tetragonal Mn3Co3Pt2 (P4mm, no. 99)
functional: PET-OMat-S (machine-learned potential)
remark: not the ground state
bulk modulus B: 149 GPa

GeP (germanium phosphide), two-dimensional structure
functional: PBEsol
IP: 5.64 eV

trigonal ZrSi5C6 (P3m1, no. 156)
functional: PBE
formation energy from the elements: -0.15 eV per atom

hexagonal Th5Sb3 (P63/mcm, no. 193)
functional: PBEsol
average volume per atom: 29.4 Å³ per atom